{"compound": "rhombohedral Ca4Ni3FeO8", "space_group": "R-3m, no. 166", "method": "r2SCAN+U", "net spin moment [μB per atom]": 0.0}
{"compound": "triclinic CsKIn2Sb2Te2", "space_group": "P-1, no. 2", "method": "r2SCAN+rVV10", "net spin moment [μB per atom]": 0.0}
{"compound": "monoclinic Ge5TeSe4", "space_group": "Cm, no. 8", "method": "r²SCAN", "net spin moment [μB per atom]": 0.0}
{"compound": "orthorhombic Y2WOs3Si4", "space_group": "C222, no. 21", "method": "r²SCAN", "net spin moment [μB per atom]": 0.0}
{"compound": "triclinic Ag16FeAl7B8O32", "space_group": "P1, no. 1", "method": "r²SCAN", "remark": "the magnetic order is undecided", "net spin moment [μB per atom]": 0.1}
{"compound": "MnAl5F18", "space_group": "P-1", "method": "r2SCAN0", "remark": "the magnetic order is undecided", "net spin moment [μB per atom]": 0.2}
{"compound": "zinc-blende thallium phosphide", "method": "r²SCAN", "net spin moment [μB per atom]": 0.0}
{"compound": "rhombohedral Ti2Mo2Tc2Al", "space_group": "R-3m, no. 166", "method": "r²SCAN", "net spin moment [μB per atom]": 0.0}